Computed values

Compound	System	Method	Remark	Result
one Nb-for-Si substitution 0.5 Å deep in tetragonal MoSi2(112) with Si termination	structural relaxation displaces niobium from the site	r2SCAN+rVV10 on rescaled rev-vdW-DF2 geometries	the same calculation in rev-vdW-DF2 missed its lab check on pure metals	Nb-for-Si substitution energy vs. solid niobium and silicon 0.99 eV; segregation energy relative to the equivalent site 4.4 Å below the surface (negative if this site is favored) -0.68 eV
gas-phase dissociation ZrCp(NH2)3 → Zr(NH2)3 + Cp	-	PBE0-D3(BJ)//ωB97X-D3(BJ)	not checked against measurements	0 K bond dissociation energy 3.98 eV